{"compound": "magnesium scandium nitride (MgSc₃N)", "space_group": "Pm3̄m, #221", "method": "DFT (LDA)", "density of states within about 0.2 eV of the Fermi energy [states/eV per atom]": 1.200}
{"compound": "intermetallic MgCdPt₂In₂", "space_group": "P4̄m2, #115", "system": "(001)-plane biaxial strain: +2%, cell clamped out of plane", "method": "HSEsol", "density of states within about 0.2 eV of the Fermi energy [states/eV per atom]": 0.395, "mean in-plane stress σ∥ (positive = tensile) [GPa]": 3.860}
{"compound": "intermetallic Cd₆PtAg", "space_group": "Amm2, #38", "method": "r2SCAN+D3(BJ)", "density of states within about 0.2 eV of the Fermi energy [states/eV per atom]": 0.295}
{"compound": "intermetallic PtCu₂Al", "space_group": "F4̄3m, #216", "method": "MS-PBEl", "density of states within about 0.2 eV of the Fermi energy [states/eV per atom]": 0.318, "Fermi velocity averaged over the Fermi surface [10⁵ m/s]": 10.09}
{"compound": "AgTaNb2W4", "space_group": "C2/m", "method": "rev-vdW-DF2", "density of states within about 0.2 eV of the Fermi energy [states/eV per atom]": 0.772}
{"compound": "intermetallic ZrAu₄", "space_group": "I4/m, #87", "system": "lattice parameters set to TiAu₄ values", "method": "DFT (LDA)", "density of states within about 0.2 eV of the Fermi energy [states/eV per atom]": 0.383}
{"compound": "intermetallic AuGa", "space_group": "P2₁/m, #11", "system": "lattice parameters set to AuSn values", "method": "DFT-r2SCAN", "density of states within about 0.2 eV of the Fermi energy [states/eV per atom]": 0.331, "Fermi velocity averaged over the Fermi surface [10⁵ m/s]": 9.360}
{"compound": "intermetallic TiNbRuAl₅", "space_group": "P4/mmm, #123", "method": "DFT-PBEsol", "density of states within about 0.2 eV of the Fermi energy [states/eV per atom]": 0.683, "G_VRH [GPa]": 69.17, "Hill Young's modulus EH [GPa]": 178.4, "C11 [GPa]": 196.6, "C12 [GPa]": 140.5, "C13 [GPa]": 96.96}
{"compound": "SrLaIr2P2", "space_group": "P-3m1", "method": "DFT-r2SCAN", "density of states within about 0.2 eV of the Fermi energy [states/eV per atom]": 0.743}
{"compound": "MnV4W", "space_group": "F-43m", "method": "PBEsol+SOC", "density of states within about 0.2 eV of the Fermi energy [states/eV per atom]": 0.896, "largest local magnetic moment (spin contribution) [μB]": 2.627, "largest orbital moment magnitude on any atom [μB]": 0.038}
{"compound": "intermetallic Hf₃TaPd₂", "space_group": "P4mm, #99", "method": "mBEEF", "density of states within about 0.2 eV of the Fermi energy [states/eV per atom]": 0.598}
{"compound": "intermetallic Ti₅Mo₃", "space_group": "Pmm2, #25", "method": "LDA (VWN)", "density of states within about 0.2 eV of the Fermi energy [states/eV per atom]": 1.540}
{"compound": "iridium oxide (IrO₃)", "space_group": "P6₃22, #182", "method": "DFT (LDA)", "density of states within about 0.2 eV of the Fermi energy [states/eV per atom]": 0.601}
{"compound": "yttrium copper arsenide (YCuAs)", "space_group": "P6̄m2, #187", "method": "DFT-PBEsol", "density of states within about 0.2 eV of the Fermi energy [states/eV per atom]": 0.484, "Fermi velocity averaged over the Fermi surface [10⁵ m/s]": 4.612, "Drude ħω_p (rms average over x, y and z) [eV]": 4.056, "ab-plane unscreened plasma frequency [eV]": 4.142, "free-carrier plasma energy in the c direction [eV]": 3.877, "directionally averaged resistivity–mean free path product [10⁻¹⁶ Ω m²]": 14.65}
{"compound": "LaNi2In2B", "space_group": "P4/mmm", "method": "DFT (LDA)", "density of states within about 0.2 eV of the Fermi energy [states/eV per atom]": 0.674}
{"compound": "SSeSn₂Te₂", "space_group": "Pm, #6", "method": "DFT-r2SCAN", "density of states within about 0.2 eV of the Fermi energy [states/eV per atom]": 0.195}